{"compound": "TiSiN", "space_group": "I41md", "system": "+1.6% biaxial strain in the (001) plane", "method": "MACE-MPA-0 (machine-learned potential)", "strain energy per atom [meV per atom]": 2.949, "average in-plane stress (σxx + σyy)/2 (tensile > 0) [GPa]": 2.400}
{"compound": "ordered W0.5Mo0.5STe", "space_group": "P-6m2", "system": "+1.6% biaxial strain in the (10-10) plane, other dimensions held", "method": "rev-vdW-DF2", "strain energy per atom [meV per atom]": 3.611, "average in-plane stress (σxx + σyy)/2 (tensile > 0) [GPa]": 1.680}
{"compound": "cubic perovskite CsCaF3", "system": "+2% biaxial strain in the (001) plane", "method": "DFT-PBE", "strain energy per atom [meV per atom]": 3.886, "average in-plane stress (σxx + σyy)/2 (tensile > 0) [GPa]": 1.862}
{"compound": "Rb2NaBiCl6", "space_group": "P4/mmm", "system": "+2% biaxial strain in the (001) plane, other dimensions held", "method": "DFT-PBE", "strain energy per atom [meV per atom]": 4.196, "average in-plane stress (σxx + σyy)/2 (tensile > 0) [GPa]": 1.050}
{"compound": "Ag2TaSbO6", "space_group": "R-3", "system": "+3.6% shear strain between [1-100] and [0001]", "method": "PET-OMat-S (machine-learned potential)", "strain energy per atom [meV per atom]": 3.807, "τ [GPa]": 2.693}
{"compound": "Ruddlesden-Popper Sr2MoO4", "system": "+1.6% biaxial strain in the (100) plane, other dimensions held", "method": "SevenNet-l3i5 (machine-learned potential)", "strain energy per atom [meV per atom]": 6.666, "average in-plane stress (σxx + σyy)/2 (tensile > 0) [GPa]": 4.283}
{"compound": "ordered Hf0.5Ti0.5Si", "space_group": "Pmc21", "system": "+1.5% biaxial strain in the (001) plane, other dimensions held", "method": "DFT-PBE", "remark": "doubtful", "strain energy per atom [meV per atom]": 7.483}
{"compound": "ordered Ba0.5Sr0.5TiO3", "space_group": "P4/mmm", "system": "+2% uniaxial strain along [110]", "method": "DFT-PBE", "strain energy per atom [meV per atom]": 3.303, "axial stress under uniaxial loading (tensile positive) [GPa]": 4.292}
{"compound": "Mg2Cd2SSeTe2", "space_group": "Pmm2", "system": "+0.5% biaxial strain in the (001) plane", "method": "PET-OMat-S (machine-learned potential)", "strain energy per atom [meV per atom]": 0.202, "average in-plane stress (σxx + σyy)/2 (tensile > 0) [GPa]": 0.210}
{"compound": "Ba2TiSnO6", "space_group": "Pmm2", "system": "+1% uniaxial strain along [001]", "method": "rigid-ion Morse (force field)", "remark": "doubtful", "strain energy per atom [meV per atom]": 0.710, "axial stress under uniaxial loading (tensile positive) [GPa]": 1.685}
{"compound": "Fe2Co", "space_group": "R32", "system": "-0.75% biaxial strain in the (0001) plane", "method": "MEAM (force field)", "strain energy per atom [meV per atom]": 1.415, "average in-plane stress (σxx + σyy)/2 (tensile > 0) [GPa]": -2.704}
{"compound": "Cu3In2AlO6", "space_group": "C2/m", "system": "+3% uniaxial strain along [001]", "method": "PET-MAD-S 1.6 (machine-learned potential)", "strain energy per atom [meV per atom]": 3.428, "axial stress under uniaxial loading (tensile positive) [GPa]": 3.067}
{"compound": "ordered Cd0.5Zn0.5S", "space_group": "P3m1", "system": "-3.6% uniaxial strain along [0001]", "method": "DFT-PBEsol", "strain energy per atom [meV per atom]": 8.712, "axial stress under uniaxial loading (tensile positive) [GPa]": -3.333}
{"compound": "CoPtPdZn", "space_group": "Pmm2", "system": "+2% biaxial strain in the (100) plane", "method": "SevenNet-l3i5 (machine-learned potential)", "strain energy per atom [meV per atom]": 7.659, "average in-plane stress (σxx + σyy)/2 (tensile > 0) [GPa]": 4.243}
{"compound": "NbHf3O8", "space_group": "P2/m", "system": "+2% uniaxial strain along [010]", "method": "DFT-PBE", "strain energy per atom [meV per atom]": 4.953, "axial stress under uniaxial loading (tensile positive) [GPa]": 6.387}
{"compound": "HfNCl", "space_group": "R-3m", "system": "+1.5% biaxial strain in the (0001) plane, other dimensions held", "method": "optB88-vdW", "strain energy per atom [meV per atom]": 6.257, "average in-plane stress (σxx + σyy)/2 (tensile > 0) [GPa]": 3.727}
{"compound": "K2PtC2", "space_group": "P-3m1", "system": "+2% uniaxial strain along [11-20]", "method": "DFT-PBE", "strain energy per atom [meV per atom]": 0.814, "axial stress under uniaxial loading (tensile positive) [GPa]": 0.529}
{"compound": "ordered In0.4Ga0.6N", "space_group": "R3m", "system": "-2.4% biaxial strain in the (0001) plane", "method": "SevenNet-0+D3(BJ) (machine-learned potential)", "strain energy per atom [meV per atom]": 15.22, "average in-plane stress (σxx + σyy)/2 (tensile > 0) [GPa]": -7.967}
{"compound": "ordered Sn0.2Ge0.2Si0.6", "space_group": "R3m", "system": "+1% biaxial strain in the (0001) plane", "method": "MACE-MPA-0 (machine-learned potential)", "strain energy per atom [meV per atom]": 1.962, "average in-plane stress (σxx + σyy)/2 (tensile > 0) [GPa]": 1.312}
{"compound": "ordered Zr0.5Ti0.5Si", "space_group": "P21/m", "system": "+1% biaxial strain in the (100) plane", "method": "SevenNet-0 (machine-learned potential)", "strain energy per atom [meV per atom]": 2.513, "average in-plane stress (σxx + σyy)/2 (tensile > 0) [GPa]": 2.408}
{"compound": "NiPtAg6Cu8", "space_group": "Pm", "system": "-2.4% biaxial strain in the (010) plane", "method": "DFT-PBEsol", "remark": "doubtful", "strain energy per atom [meV per atom]": 10.24}
{"compound": "MnFe3Ni12", "space_group": "P4/mmm", "system": "-0.8% biaxial strain in the (001) plane", "method": "MEAM (force field)", "strain energy per atom [meV per atom]": 1.243, "average in-plane stress (σxx + σyy)/2 (tensile > 0) [GPa]": -2.241}
{"compound": "Zn7S2Se5", "space_group": "R3m", "system": "+0.75% uniaxial strain along [0001]", "method": "DFT-PBE", "strain energy per atom [meV per atom]": 0.307, "axial stress under uniaxial loading (tensile positive) [GPa]": 0.715}
{"compound": "K3BiNb2O9", "space_group": "P4mm", "system": "+3.6% biaxial strain in the (001) plane, other dimensions held", "method": "DFT-PBE", "remark": "doubtful", "strain energy per atom [meV per atom]": 33.74}